Simulation summary

* TaW3Mo3N7 (space group Cm), neutral W vacancy (site 2 of 3), 42-atom cell: TM D(E) averaged from about 0.4 eV below to about 0.4 eV above EF 0.428 states/eV per atom